DFT results

1. Zn2SiGeSe6 (R3): rVV10 heat of formation -0.27 eV atom⁻¹
2. SrIr3Ga2 (P6/mmm): PET-OMat-S (machine-learned potential) heat of formation -0.46 eV atom⁻¹
3. trigonal intermetallic Mg3Cu2 (P-3m1): mBEEF heat of formation -0.07 eV atom⁻¹
4. hexagonal SnSe (tin(II) selenide) (P63mc): optPBE-vdW heat of formation -0.41 eV atom⁻¹ [experiment: SnSe (Pnma): formation enthalpy = -21.7 kcal/mol (298 K, hot-zone calorimetry)]